When γ-CuTi (P4/nmm) (r2SCAN-relaxed structure) is calculated with DFT (r2SCAN), the G/A (ballistic) across (001) is 0.507 ×10¹⁵ S/m², the G/A (ballistic) across (100) is 0.730 ×10¹⁵ S/m², the G/A (ballistic) across (110) is 0.700 ×10¹⁵ S/m², the G/A (ballistic) across (101) is 0.704 ×10¹⁵ S/m² and the G/A (ballistic) across (111) is 0.688 ×10¹⁵ S/m².
We ran RPBE//r2SCAN+rVV10 on pyridine adsorbed on TiN(111) covered by a complete O layer continuing the N sublattice, with H on one third of the O atoms (slab cell with a surface area of 0.93 nm²) (remark: not checked against measurements) and found that its adsorption energy for molecular (undissociated) adsorption, negative if favourable is -0.07 eV.
When an ordered monolayer of the thiol C11H24OS (R-SH → RS* + ½ H2, R = 11-hydroxyundecyl) on unmodified ruthenium (0001) (surface density 3.97 molecules per nm², 1 in each cell) is calculated with r2SCAN+rVV10 on rev-vdW-DF2 geometries (remark: not checked against measurements), the monolayer formation energy per molecule from the uncoated substrate and the vapor (negative values favorable) is -3.31 eV and the work function of the bare surface is 5.17 eV.
When the Cl-transfer step from adsorbed Al(CH3)3Cl to the Rh(111) surface, Al(CH3)3Cl* → Al(CH3)3* + Cl* is calculated with RPBE//rev-vdW-DF2 (remark: a pose with a barely broken bond is lower; an earlier saddle may be higher; the saddle is mainly another motion than the bond's breaking; further bonds break past the saddle), the forward barrier Ea,fwd, referenced to the adsorbed reactant is 0.47 eV.
When oxygen interstitial defect in amorphous In-Ga-Zn oxide of metal composition In:Ga:Zn = 2:1:1 (at a site where it rests at charge 0 as a peroxide ion, with O bonded to Zn at 2.09 Å, Zn at 2.13 Å, In at 2.36 Å, and O bonded to Ga at 1.95 Å, Zn at 2.08 Å, In at 2.36 Å, Fermi level at the conduction band minimum, against ½O2) is calculated with HSE06 (relaxed in HSE06) (remark: a learned potential made the glass; not checked against measurements, and a related check on crystals missed; one site in one model), the formation energy at charge 0 is 0.94 eV.
When a Zn atom (bonded to 5 O at 2.06 to 2.22 Å) in amorphous InZnO_x (In/Zn = 1/1) (quenched sample no. 2, free of defects) is calculated with DFT (r2SCAN) (remark: such values missed their lab check; a learned potential made the glass), the C_Q (e²qQ/h) of ⁶⁷Zn is 23.5 MHz and the EFG tensor asymmetry is 0.44.
We ran hybrid DFT (HSE06) on interstitial sodium in low quartz (SiO2) (charge 0, spin 1/2, about C1 symmetry, nucleus: O with 2 Si at 1.59 to 1.69 Å, 1.69 Å from the atom with the most spin) (remark: this charge is never the stable one) and found that its ¹⁷O isotropic hyperfine coupling constant is -133 MHz, its oxygen-17 anisotropic hyperfine constant b, defined by A∥ = a + 2b is -16.4 MHz, its oxygen-17 quadrupole coupling constant (QCC) is -4.29 MHz, its asymmetry parameter of the electric-field-gradient (EFG) tensor is 0.63, its spin density integrated over the atom's Voronoi cell is 0.117 electrons and its l = 0 projected spin population in the atom's PAW sphere is 0.014 electrons.
We ran hybrid DFT (HSE06) on an oxygen–aluminum divacancy in θ-Al2O3 (charge 0, spin 1/2, on the Al site with 4 O at a mean 1.77 Å and the O site with 3 Al at a mean 1.83 Å, about Cs symmetry, nucleus: Al with 4 O at 1.73 to 1.80 Å, 3.21 Å from the atom with the most spin) (remark: the sign means little, as η is near 1) and found that its ²⁷Al nuclear quadrupole coupling constant (NQCC) is -5.29 MHz and its asymmetry parameter of the electric-field-gradient (EFG) tensor is 0.94.
We ran PBEsol + dilute-defect thermodynamics on a missing aluminum atom in LaAl2 (Fd-3m) (remark: the same calculation in r2SCAN missed its lab check on diffusion in compounds) and found that its E_f^eff (300 °C, stoichiometric) is 1.48 eV, its E_f^eff (300 °C, 0.2 at.% excess Al) is 1.97 eV and its E_f^eff (300 °C, 0.2 at.% excess La) is 0.83 eV.
When the etch step (*Si)SiI3 + I(g) → *Si• + SiI4(g) (I• breaking the last Si-Si back bond; once the site has reacted with 2 HI) on Si(100)-(2×1), with one H on each dimer atom (1.18 nm² cell) is calculated with r2SCAN+rVV10 (remark: not checked against measurements; other bonds change too; without the halogen atom's spin-orbit coupling), the initial-state adsorption energy E_ads (negative values indicate binding) is -0.60 eV and the energy of the separated products relative to the separated reactants is -1.03 eV.
We ran HSE06 ΔSCF on r2SCAN geometries on hafnium substituting for gallium in beta-Ga2O3 (C2/m) (charge +1, on the Ga site with 6 O at 1.94 to 2.07 Å, atom: O with 2 Ga at 1.86 to 1.99 Å and 1 Hf at 2.01 Å, 2.0 Å from the defect) (remark: such values missed their lab check) and found that its O 1s binding energy shift with respect to the corresponding site in the pristine bulk is 0.67 eV and its O 1s XPS chemical shift vs. the mean of all oxygen sites in the defect-free crystal is 0.44 eV.
We ran B2GP-PLYP-D3(BJ)//ωB97X-D3(BJ) on the gas-phase ion-pair formation e⁻ + AlH(tBu) → Al(tBu)⁺ + H⁻ + e⁻ (remark: not checked against measurements) and found that its Eth (thermochemical, 0 K) is 8.37 eV.
We ran DFT (r2SCAN) on an H atom (neighbours Zn at 1.70 Å (which has 4 O), Ga at 1.96 Å (4 O); nearest O at 2.15 and 2.32 Å) at interstitial H (charge 0; as H on metal; nearest metals Zn at 1.7 Å, Ga at 2.0 Å, Zn at 2.3 Å, Ga at 2.5 Å and Ga at 3.4 Å) in non-crystalline In–Ga–Zn oxide with [In]:[Ga]:[Zn] = 1:1:2 (remark: a learned potential made the glass; the structure isn't a minimum in HSE06; this form is never the stable one in HSE06) and found that its site-projected s spin magnetisation (PAW sphere) is 0.196 electrons.
When N on O's site in rutile SnO2 (P42/mnm) (charge +2, spin 1/2, about C1 symmetry, nucleus: Sn with 5 O at 2.02 to 2.06 Å and 1 N at 2.25 Å, 2.25 Å from the atom with the most spin) is calculated with hybrid DFT (HSE06) (remark: this charge is never the stable one; the isotropic part lacks core polarization), the A(¹¹⁹Sn) principal value (smallest in magnitude) is 171 MHz, the principal ¹¹⁹Sn hyperfine coupling constant of intermediate magnitude is 172 MHz and the largest-magnitude principal value of the ¹¹⁹Sn hyperfine tensor is 187 MHz.
When the H-transfer step from adsorbed CH3NCH2 to the W(110) surface, CH3NCH2* → CH3NCH* + H* is calculated with r2SCAN+rVV10//rev-vdW-DF2 (remark: not checked against measurements), the reaction energy with each species adsorbed separately is -0.89 eV.
We ran r2SCAN+rVV10 on a neutral Sb atom on Ge's site in Cl-covered Ge(001)-2×1 (1.28 nm² cell) (remark: this method missed its lab check) and found that its E_seg, 9th → 6th layer (negative if favorable) is -0.07 eV and its segregation energy from the ninth atomic layer to the top atomic layer, with that site's Cl gone to the gas as ½ Cl2 (negative if favourable) is 0.09 eV.
We ran r2SCAN+rVV10 on a substrate-free film of 6 cation layers cut parallel to (10-10) from a wurtzite-type ZnO crystal (P63mc) (2×1 surface unit cell, area 34 Å², H2O adsorbed on both sides, 1 on each) (remark: not checked against measurements; sensitive to the arrangement of H) and found that its magnitude of the vacuum potential step across the slab is 0.02 eV and its IP − IP_bare (each from the bulk valence band edge and averaged over both faces) is -0.35 eV.
When the formation of [Ru(C2H7NO)(H2O)4]³⁺ from [Ru(H2O)6]³⁺ and C2H7NO in aqueous solution with release of 2 H2O (ligand, in any protonation state: ethanolamine) is calculated with ωB97M-V/SMD//B3LYP-D4 with no outer waters (remark: this method missed its lab check; the method's mean absolute error on like measurements is 8.1 log units), the decadic logarithm of the complexation constant at 25 °C is 15.7 and the standard Gibbs free energy of reaction at 25 °C is -89.6 kJ/mol.
When substitutional W on the Sc site at a superlattice intrinsic stacking fault on the (111) plane in ScAl3 (Pm-3m) (R = 1/3[-1-12]) is calculated with PBEsol on r2SCAN geometries (remark: not checked against measurements; the reference site may not be converged), the segregation energy at the site closest to the fault plane (negative = bound) is -0.161 eV and the segregation energy at the lowest-energy site near the fault (negative = bound) is -0.179 eV.
We ran B2GP-PLYP-D3(BJ)//ωB97X-D3(BJ) on the gas-phase dissociative ionization e⁻ + LaCl3(C2H4) → LaCl3⁺ + C2H4 + 2 e⁻ (remark: not checked against measurements) and found that its Eth (thermochemical, 0 K) is 10.86 eV.
When an hcp Zn bicrystal interface, asymmetric 70° grain boundary, plane pair (-1 -4 5 14)/(3 -2 -1 0) is calculated with DFT (r2SCAN) (remark: a lower structure may exist; may depend on the cell's size), the ΔV/A is 0.19 Å and the nearest-neighbour Zn–Zn spacing (minimum) is 2.43 Å.
We ran CCSD(T)//ωB97X-D3(BJ) on the gas-phase dissociation GaMe2I → GaMeI + CH3 (remark: not checked against measurements) and found that its bond dissociation energy D_0 is 3.16 eV.
When gas-phase ligand exchange between NbBr5 and Al(CH3)2Cl to form NbBr4Cl and Al(CH3)2Br is calculated with ωB97X-D3(BJ), the distance between the Nb and Br atoms of the reacting bond in the first reactant is 2.45 Å, the Mayer's bond order for the reacting niobium-bromine bond in the first-listed reactant is 1.16, the q_Hirshfeld(Nb) in the first reactant is 0.61 e, the separation between the Al and Cl atoms of the second reactant's reacting bond is 2.11 Å, the MBO of the reacting Al–Cl bond in reactant 2 is 1.14 and the q(Al) (Hirshfeld, second reactant) is 0.58 e.
When the etch step CH3Cl(g) → CH3 (on 1 Si) + Cl (on 1 Si) (CH3Cl breaking its C-Cl bond) on pristine Si–Co–Si-terminated (111) surface of CoSi2 (A = 1.10 nm² per surface cell) is calculated with rev-vdW-DF2//r2SCAN+rVV10 (remark: not checked against measurements), the initial-state adsorption energy E_ads (negative values indicate binding) is -0.24 eV and the energy of reaction, separated reactants to product is -1.73 eV.
We ran DFT (r2SCAN) on P at the Mo(110)/bcc Ta(110) coincidence interface (one solute atom per 0.63 nm², with Ta strained 1.1% and 1.1% to fit a 9:8 surface-cell match at 19.5° rotation) (remark: not checked against measurements; an idealized interface, with no sites tried inside the Ta; an atom of the conductor has entered the other material) and found that its energy change on moving the solute from a substitutional site in bulk Mo to the most stable segregation site is -1.98 eV.
When layered hexagonal (held flat) Ga0.75Sc0.25N with Lu on 4.17% of the cation sites (stress-free, one quasi-random Ga34Sc12Lu2N48 cell) is calculated with DFT (LDA) (remark: not checked against measurements), the E − Ewz is 222.2 meV per formula unit.
When the gas-phase dissociation AlH(OiPr)⁺ → AlH⁺ + OiPr is calculated with ωB97M-V//ωB97X-D3(BJ) (remark: not checked against measurements), the dissociation energy (T = 0 K) is 4.96 eV.
When an O atom (bonded to H and C, and to Ta of the surface) of intact adsorbed MeOH on bare cubic TaN(100), distorted (coverage 0.65 per nm²) is calculated with RPBE ΔSCF on r2SCAN+rVV10 geometries (remark: its lab check passed, but had no case like this; the thin slab distorts; the surface is metastable, as it has a lower form; the slab is probably too thin, so it may be 0.4 eV off), the O 1s binding energy (referenced to the Fermi level, calibrated to one measured line) is 534.50 eV.
We ran ωB97M-V//r2SCAN+rVV10 on the reaction O-H* + Ru(tmm)(CO)3 → O-Ru(CO)3(tmm·H)* (Ru(tmm)(CO)3 = tricarbonyl(trimethylenemethane)ruthenium) at a full inhibitor layer of (dimethylamino)trimethylsilane (bound by SiMe3(NMe2) + H* → SiC3H9* + C2H7N; 3.0 per nm²) on hydroxylated monoclinic ZrO2(-111), with 4.5 bridging OH per nm² (1.33 nm² cell) (remark: not checked against measurements; from a constrained structure, not a true saddle) and found that its saddle-point energy relative to the isolated reactants is 3.81 eV, its transition-state energy relative to the adsorbed state is 4.31 eV and its ΔETS = ETS(with inhibitor) − ETS(without inhibitor), best site on each surface is 3.36 eV.
When a single Ag adatom on Ta(110) (unreacted with the surface) is calculated with r2SCAN+rVV10 (remark: this method missed its lab check), the energy required to remove the adatom from the surface to vacuum as a free atom is 3.46 eV.
We ran CCSD(T)//ωB97X-D3(BJ) on the gas-phase dissociative electron attachment e⁻ + MnO(OH)2 → Mn(OH)2⁻ + O (remark: not checked against measurements; some of this molecule's thresholds have a large triples correction; spin-contaminated) and found that its Eth (thermochemical, 0 K) is 2.39 eV.
When gaseous Sn(tBu)(NMe2)2 (name: (tert-butyl)bis(dimethylamido)tin) is calculated with ωB97M-V//ωB97X-D3(BJ), the Sn 5p character of the orbital vacated on vertical ionization is 34 %, the N 2p character of the orbital vacated on vertical ionization is 26 %, the C 2p character of the orbital vacated on vertical ionization is 14 %, the Sn 5s character of the orbital vacated on vertical ionization is 14 %, the H 1s character of the orbital vacated on vertical ionization is 8 % and the root-mean-square (RMS) radius of the orbital from which the electron is removed in vertical ionization is 2.3 Å.